Calculated properties

Task: estimate the r²SCAN+rVV10 result for HfZrSiCl2 (P3m1).
Answer: width of the hyperbolic energy window 1.29 eV, CIELAB chroma C*ab 13, CIE L* 64, a* (CIE 1976 L*a*b*) 1, CIELAB yellow-blue coordinate b* 13 and minimum ħω_p over polarizations 0.51 eV

Q: What does r2SCAN meta-GGA give for SrTl (Pm-3m)?
A: The width of the hyperbolic energy window is 0.00 eV, the CIELAB chroma C*ab is 17, the CIE L* is 80, the a* (CIE 1976 L*a*b*) is 17, the CIELAB yellow-blue coordinate b* is -1 and the minimum ħω_p over polarizations is 5.77 eV.

Q: What does r2SCAN meta-GGA give for TiNbS4 (Pmma)?
A: The width of the hyperbolic energy window is 0.00 eV, the CIELAB chroma C*ab is 4, the CIE L* is 61, the a* (CIE 1976 L*a*b*) is -2, the CIELAB yellow-blue coordinate b* is -4 and the solar absorptance of a flat surface is 69 %.

Q: What does r2SCAN meta-GGA give for ThBi4Te (P4/nmm)?
A: The width of the hyperbolic energy window is 1.47 eV, the CIELAB chroma C*ab is 4, the CIE L* is 83, the a* (CIE 1976 L*a*b*) is 0.00, the CIELAB yellow-blue coordinate b* is 4 and the minimum ħω_p over polarizations is 0.78 eV.

Task: estimate the r2SCAN meta-GGA result for YZnSi (P63/mmc).
Answer: width of the hyperbolic energy window 0.00 eV, CIELAB chroma C*ab 8, CIE L* 75, a* (CIE 1976 L*a*b*) -4, CIELAB yellow-blue coordinate b* 7 and minimum ħω_p over polarizations 3.88 eV

Task: estimate the r²SCAN+rVV10 result for Sr2HgN (P-3m1).
Answer: width of the hyperbolic energy window 0.75 eV, CIELAB chroma C*ab 10, CIE L* 67, a* (CIE 1976 L*a*b*) 2, CIELAB yellow-blue coordinate b* 10 and minimum ħω_p over polarizations 2.37 eV

Task: estimate the r2SCAN meta-GGA result for MgIrB (P6_222).
Answer: width of the hyperbolic energy window 0.00 eV, CIELAB chroma C*ab 1, CIE L* 74, a* (CIE 1976 L*a*b*) -1, CIELAB yellow-blue coordinate b* 0.00 and minimum ħω_p over polarizations 1.67 eV

Q: What does r2SCAN meta-GGA give for Ba5Ga5Sn (P-6m2)?
A: The width of the hyperbolic energy window is 0.00 eV, the CIELAB chroma C*ab is 3, the CIE L* is 76, the a* (CIE 1976 L*a*b*) is 1, the CIELAB yellow-blue coordinate b* is 2 and the minimum ħω_p over polarizations is 2.17 eV.

Q: What does r²SCAN+rVV10 give for Y3ReB7 (Cmcm)?
A: The width of the hyperbolic energy window is 0.00 eV, the CIELAB chroma C*ab is 4, the CIE L* is 70, the a* (CIE 1976 L*a*b*) is -1, the CIELAB yellow-blue coordinate b* is 4 and the minimum ħω_p over polarizations is 1.55 eV.

Task: estimate the r2SCAN meta-GGA result for Mg3CuZn5 (P-3m1).
Answer: width of the hyperbolic energy window 0.00 eV, CIELAB chroma C*ab 3, CIE L* 89, a* (CIE 1976 L*a*b*) 1, CIELAB yellow-blue coordinate b* -3 and minimum ħω_p over polarizations 6.29 eV

Task: estimate the r2SCAN meta-GGA result for K2Cd3Tl (R-3m).
Answer: width of the hyperbolic energy window 0.00 eV, CIELAB chroma C*ab 3, CIE L* 89, a* (CIE 1976 L*a*b*) -1, CIELAB yellow-blue coordinate b* 3 and minimum ħω_p over polarizations 4.07 eV

Task: estimate the r2SCAN meta-GGA result for Th2IrC2 (I4/mmm).
Answer: width of the hyperbolic energy window 0.00 eV, CIELAB chroma C*ab 5, CIE L* 74, a* (CIE 1976 L*a*b*) 2, CIELAB yellow-blue coordinate b* 5 and minimum ħω_p over polarizations 2.80 eV

Task: estimate the r2SCAN meta-GGA result for Ni2SbTe2 (P6_3/mmc).
Answer: width of the hyperbolic energy window 0.00 eV, CIELAB chroma C*ab 0.00, CIE L* 80, a* (CIE 1976 L*a*b*) 0.00, CIELAB yellow-blue coordinate b* 0.00 and minimum ħω_p over polarizations 2.01 eV

Task: estimate the r2SCAN meta-GGA result for hexagonal zirconium ruthenium phosphide.
Answer: width of the hyperbolic energy window 0.00 eV, CIELAB chroma C*ab 2, CIE L* 78, a* (CIE 1976 L*a*b*) -1, CIELAB yellow-blue coordinate b* 2 and minimum ħω_p over polarizations 2.01 eV

Task: estimate the r2SCAN meta-GGA result for TaZn3 (Pm-3m).
Answer: width of the hyperbolic energy window 0.00 eV, CIELAB chroma C*ab 6, CIE L* 69, a* (CIE 1976 L*a*b*) 1, CIELAB yellow-blue coordinate b* -6 and minimum ħω_p over polarizations 4.84 eV

Task: estimate the r2SCAN meta-GGA result for YRu2SiC (Cmcm).
Answer: width of the hyperbolic energy window 0.00 eV, CIELAB chroma C*ab 4, CIE L* 75, a* (CIE 1976 L*a*b*) -2, CIELAB yellow-blue coordinate b* 3 and minimum ħω_p over polarizations 2.91 eV

Task: estimate the r2SCAN meta-GGA result for C40 vanadium disilicide.
Answer: width of the hyperbolic energy window 0.00 eV, CIELAB chroma C*ab 5, CIE L* 76, a* (CIE 1976 L*a*b*) 0.00, CIELAB yellow-blue coordinate b* 5 and minimum ħω_p over polarizations 2.38 eV

Task: estimate the r²SCAN+rVV10 result for Lu2SbCl2 (P-3m1).
Answer: width of the hyperbolic energy window 0.97 eV, CIELAB chroma C*ab 9, CIE L* 55, a* (CIE 1976 L*a*b*) -1, CIELAB yellow-blue coordinate b* 9 and minimum ħω_p over polarizations 0.78 eV

Q: What does r²SCAN+rVV10 give for LiSrBi2Br (I4/mmm)?
A: The width of the hyperbolic energy window is 1.56 eV, the CIELAB chroma C*ab is 10, the CIE L* is 84, the a* (CIE 1976 L*a*b*) is 0.00, the CIELAB yellow-blue coordinate b* is 10 and the minimum ħω_p over polarizations is 0.39 eV.

Q: What does r2SCAN meta-GGA give for TaVP (Pnma)?
A: The width of the hyperbolic energy window is 0.00 eV, the CIELAB chroma C*ab is 4, the CIE L* is 79, the a* (CIE 1976 L*a*b*) is 2, the CIELAB yellow-blue coordinate b* is 3 and the minimum ħω_p over polarizations is 4.02 eV.

Task: estimate the r2SCAN meta-GGA result for AcSbTe (I4/mmm).
Answer: width of the hyperbolic energy window 1.52 eV, CIELAB chroma C*ab 23, CIE L* 54, a* (CIE 1976 L*a*b*) 21, CIELAB yellow-blue coordinate b* -8 and minimum ħω_p over polarizations 0.80 eV

Q: What does r2SCAN meta-GGA give for Cu5Zn4Ga (R-3m)?
A: The width of the hyperbolic energy window is 0.00 eV, the CIELAB chroma C*ab is 7, the CIE L* is 77, the a* (CIE 1976 L*a*b*) is 7, the CIELAB yellow-blue coordinate b* is -1 and the minimum ħω_p over polarizations is 8.98 eV.

Q: What does r2SCAN meta-GGA give for BaIn6Sb2 (P4/mmm)?
A: The width of the hyperbolic energy window is 0.00 eV, the CIELAB chroma C*ab is 3, the CIE L* is 88, the a* (CIE 1976 L*a*b*) is 2, the CIELAB yellow-blue coordinate b* is 2 and the minimum ħω_p over polarizations is 4.86 eV.

Q: What does r2SCAN meta-GGA give for Nb2BeB2 (Cmcm)?
A: The width of the hyperbolic energy window is 0.00 eV, the CIELAB chroma C*ab is 2, the CIE L* is 75, the a* (CIE 1976 L*a*b*) is 2, the CIELAB yellow-blue coordinate b* is 1 and the minimum ħω_p over polarizations is 3.49 eV.